HSE06 gives vanadium (V, which isn't a vacancy) on La's site in hexagonal La2O3 (P-3m1) (charge 0, spin 1, about C3v symmetry, nucleus: V with 4 O at 1.91 to 1.97 Å, part of the defect and with the most spin) (remark: transition-metal guests' couplings missed their lab check; the orbital term is left out, and may be large) a principal ⁵¹V hyperfine value (smallest in size) of -24.1 MHz, a principal ⁵¹V hyperfine value (middle in size) of -174 MHz, a principal ⁵¹V hyperfine value (largest in size) of -174 MHz and a core-polarization part of the isotropic ⁵¹V hyperfine coupling of -232 MHz.